When BaInPdCd (R3m) is calculated with HSE06, the elastic Debye temperature θD is 178.2 K.
When ZrAuIn (F-43m) is calculated with LDA, the formation enthalpy is -0.58 eV/atom.
When NbPtAl2 (P4/mmm) (+0.75% uniaxial strain along [001]) is calculated with r2SCAN, the N(E) within ~0.2 eV of EF is 0.442 states/eV per atom, the average electron speed at the Fermi level is 4.563 10⁵ m/s, the elastic strain energy is 0.096 meV/atom and the uniaxial stress (+ tensile, − compressive) is 0.097 GPa.
When YAlGe (P-62m) is calculated with r2SCAN (remark: doubtful), the electron-phonon resistivity at 300 K is 128.0 uOhm cm.
When NbPt (Pmma) is calculated with PBEsol (remark: without LO-TO splitting), the highest optical phonon frequency at Γ is 214 cm^-1.
We ran r2SCAN+SOC on Mg2Rh2P (P4/mbm) and found that its volume per atom is 15.7 Å³ per atom.
When PtMn (Pm-3m) (with the lattice vectors of NiMn) is calculated with LDA (VWN), the net spin moment is 1.91 μ_B/atom.
We ran vdW-DF2 on nickel disilicide (Cmce) and found that its N(E) within ~0.4 eV of EF is 0.356 states/eV per atom.